Computed values

crystal	space group	case	theory	result
Li$_{3}$Sb (lithium antimonide)	Fm$\bar{3}$m, cubic	-	DFT-PBEsol	elastic constant C44 50.48 GPa; Poisson's ratio (Hill average) 0.179
D022 niobium trialuminide	-	+2% axial strain in the [110] direction	DFT-PBEsol	volume 15.9 Å³/atom